Computed values

Compound & Space group & System & Method & Ionization potential (IP) [eV] \\
\hline
TaGaOCl4 & C2 & atomically thin sheet, number of layers: 2 & TM & 6.89 \\
TlHCl2 & P21/m & atomically thin sheet, number of layers: 3 & r2SCAN+rVV10 & 7.04 \\
HfSn2S2Se4 & - & atomically thin sheet & HISS & 6.81 \\
K2VBr6 & C2/m & (001)-oriented surface, 11.8 Å slab & HSE & 6.90 \\
Ge3Si2 & I41/amd & (001) surface, 13.9 Å film, hydrogen-capped & GGA-PBEsol & 4.65 \\
CuIrS2 & P21/m & (010)-oriented surface, 12.5 Å slab & r²SCAN & 5.33 \\
ZrSn2S6 & P-31m & sheet, 1 layer & DFT-LDA & 7.00 \\
Sn2S3Te & C2/m & atomically thin sheet, number of layers: 2 & HSE03 & 6.25 \\
GaAl3As3Sb & P3m1 & (11-20)-oriented surface, 8.2 Å slab & HSE & 5.60 \\
BiNO4 & Aem2 & sheet, 1 layer & DFT-LDA & 8.38 \\
MgGaAs & C2 & (100)-oriented surface, 14.8 Å slab & r²SCAN & 4.49 \\
BaAl2S4 & I422 & (100)-oriented surface, 3.8 Å slab & r2SCAN+D4 & 6.09 \\
MgPb2SnSe4 & C2/m & (010) surface, 4.2 Å film & HSE & 5.28 \\
Ag2S3 & Fdd2 & (100)-oriented surface, 12.0 Å slab & HISS & 6.44 \\
double perovskite Ba2YNbO6 & - & (110)-oriented surface, 8.9 Å slab & AM05 & 5.00 \\
Ca2PN3 & Cmce & (001)-oriented surface, 5.6 Å slab & GGA-PBEsol & 4.22 \\